Crystal, Space group, Method, Density [g/cc], Average nearest-neighbor distance [Å], Lattice parameter a [Å], Lattice parameter c [Å], Average distance from As to its 9 nearest neighbors [Å]
Ni2As, #189, PBEsol, 8.770, 2.335, 6.055, 3.441, 2.415